Simulation summary

| Compound | Space group | Case | Theory | Remark | Result |
|---|---|---|---|---|---|
| AlSb | F4̄3m | struck Al lattice atom, bonded to 4 Sb, 144-atom cell at 0 K, kicked along [0.27 -0.77 1], 48° from pointing at a bonded neighbour, on a line that passes 1.1 Å from the Al atom 4.2 Å ahead, one trajectory after a recoil of 9.95 eV | HSE06 on r2SCAN geometries | not checked against measurements | potential energy over the perfect crystal's (at the trajectory's highest frame) 8.69 eV |
| Ti | P6₃/mmc | freestanding 0.46 nm thick membrane with (0001) surface orientation, made, 2 atomic layers, 300 K, current along [1-100] | PBEsol on rescaled r2SCAN geometries | not checked against measurements | ballistic conductance per width (Fermi level shifted by -0.2 eV) 5.66 G₀/nm; ballistic conductance per width (Fermi level shifted by -0.1 eV) 7.03 G₀/nm; ballistic conductance per width (Fermi level shifted by +0.1 eV) 7.42 G₀/nm; ballistic conductance per width (Fermi level shifted by +0.2 eV) 6.58 G₀/nm |
| amorphous Ni30Al45O25 | - | melt-quenched, atoms at rest | r2SCAN + Kubo-Greenwood on PBEsol geometries | this method missed its lab check on glasses; its elements have begun to separate, so it may depend on the cell's size; a learned potential made the glass | residual resistivity 264 μΩ cm |
| rutile GeO₂ | P4₂/mnm | (As_Ge–N_O) defect complex, charge +1, spin 1/2, about Cs symmetry, nucleus: N with 1 As at 1.88 Å and 2 Ge at 1.93 to 1.97 Å, part of the defect and with the most spin | HSE06 | - | isotropic ¹⁴N hyperfine coupling a 35.3 MHz; axial ¹⁴N hyperfine coupling b (A∥ = a + 2b) 42.5 MHz; quadrupole coupling eQVzz/h of ¹⁴N 3.30 MHz; field-gradient asymmetry η 0.75; net spin on the atom (in its Voronoi cell) 0.892 electrons; net s spin on the atom (in its PAW sphere) 0.024 electrons |
| NTi | Fm3̄m | brittle cleavage along a (100) sheet of Si solutes occupying N lattice sites, 2.79 Si per nm² or 1 per 4 primitive cells of the plane, neutral cell, cut between atomic planes 2.12 Å apart, with Ti and N outermost on both sides, with Si on the relaxed surface after cleaving | r²SCAN | - | Bader charge of Si -1.28 e; shortest Si-Ti distance 2.509 Å; height of Si above the outermost host atom 1.06 Å |
| bare monoclinic HfO2(-111) | - | one impact of a neutral 25 eV Ne atom, incident along the normal, on a line that passes 0.80 Å from O 1.2 Å below the top and 1.59 Å from Hf 1.2 Å below the top, slab at 0 K, depths below the host's highest atom, negative above it | r2SCAN molecular dynamics | one trajectory, not a mean | gain in potential energy (at 0.8 fs) -0.02 eV; gain in potential energy (at 5 fs) -0.02 eV; gain in potential energy (at 9.2 fs) 0.18 eV; gain in potential energy (at 13.5 fs) 2.01 eV; gain in potential energy (at 18.3 fs) 9.77 eV; gain in potential energy (at 19.4 fs) 10.71 eV |
| layered hexagonal (held flat) AlN with O on 6.25% of the anion sites and compensating vacancies on 2.08% of the cation sites | - | clamped to the wurtzite phase's (0001) plane at -3% biaxial strain, Al47N45O3 cell | r2SCAN+rVV10 | - | volume per cation site 17.98 Å³; c/a ratio 1.521; mean in-plane stress (positive if tensile) -57.1 GPa |
| amorphous InGaZnO_x (In/Ga/Zn molar ratio 1/2/1) | - | O atom (bonded to 2 In and 1 Ga; 3.01 Å from the defect) at interstitial H (charge -1; as H on metal; nearest metals Ga at 1.6 Å, Zn at 2.2 Å, Zn at 2.6 Å, Ga at 3.1 Å and Ga at 3.2 Å) | r²SCAN | not checked against measurements; a learned potential made the glass; usually not the lowest form at this charge; includes a lasting rearrangement of the glass; without the cell's charged background, about 0.2 eV higher per unit of positive charge; with the core hole its sign may differ | initial-state O 1s binding-energy shift (relative to its element's mean in the defect-free film) -0.32 eV; initial-state O 1s binding-energy shift (relative to the same atom without the defect) 0.17 eV |